a Sc$_4$ZrZn(110) slab (space group #123) (6.8 Å thick) was studied in HISS (remark: doubtful: it includes the strain energy of another functional's geometry), where its γ$_{surf}$ equals 1.40 J/m^2.